Calculated properties

compound; space group; system; theory; remark; result
Zn2SiO4; I-42d; Ni substituting for Zn, 1 in 8; HSE06; doubtful: it includes the strain energy of another functional's geometry; substitution energy 0.7 eV
ZrGe2N4; Cc; In substituting for Zr, 25% In; HSE06; -; "lattice parameter a 6.489 angstrom; b-axis lattice constant 9.971 angstrom; lattice parameter c 5.893 angstrom; avg. dopant–NN distance (6 neighbors) 2.298 angstrom; relative change in volume per atom 1.444 %"
(010)-oriented Al2 Nb1 Ni1 Ru2 surface; Amm2; d_slab = 8.4 Å; r²SCAN; -; E_vac − EF 4.7 eV
Cd7 S1 Te6; R3m; Al dopant on a Cd site (site 5 of 7), substitution level 1/21; PBEsol+D3(BJ); doubtful; "total magnetic moment per cell 0.340 Bohr magnetons; maximum atom-resolved spin moment 0.047 Bohr magnetons"
Rb2SiH5F; I4mm; neutral H vacancy (site 1 of 2), 36-atom cell, from the pure elements; SevenNet-l3i5 (machine-learned potential); -; E_form 0.9 eV
CoPtGe4; R-3m; (11-20) surface, 6.1 Å film; HSE06; -; E_vac − EF 4.7 eV
Ni5Al3; Cmmm; Ag substituting for Ni (next to 6 Al and 7 Ni), 1 in 20; r²SCAN; -; substitution energy 1.7 eV
Pb7 S2 Se2 Te3; P-1; -; r2SCAN+rVV10; doubtful; conduction-band effective mass 0.16 mₑ
As4 Cd1 In4 Se1; R3m; Ge dopant on an As site (site 1 of 4), substitution level 1/16; LDA; doubtful: it includes the strain energy of another functional's geometry; substitution energy 1.2 eV
ZrTe3 (zirconium tritelluride); P2_1/m; Se dopant on a Te site (site 3 of 3), substitution level 1/24; r²SCAN; -; density of states N(E) averaged over approximately EF ± 0.4 eV 0.265 states/eV per atom
Mo3 Ta2; R-3m; -; PBEsol; -; ΔEf -0.2 eV atom⁻¹
ordered La3GeTe1.5S0.5; P-1; neutral vacant La site (next to 1 Ge, 2 S and 3 Te), vs. pure elements, 36 atoms/cell; r²SCAN; -; E_form 2.9 eV
Co9 Nb1 Ti1 W1; Amm2; Ir dopant on a Co site (next to 8 Co, 2 Nb and 2 W), substitution level 1/18; HSE06; -; density of states N(E) averaged over approximately EF ± 0.4 eV 0.360 states/eV per atom
As1 I1 Pb2; R3m; -; HSE06; -; density of states N(E) averaged over approximately EF ± 0.4 eV 0.055 states/eV per atom
(10-11)-oriented Mo5 Ta2 surface; R-3m; d_slab = 7.6 Å; MGGAC; -; density of states N(E) averaged over approximately EF ± 0.2 eV 0.826 states/eV per atom
NaPbIrH6; F-43m; -; SCAN; doubtful; directional harmonic mean hole mass ⟨1/mh*⟩⁻¹ 2.182 mₑ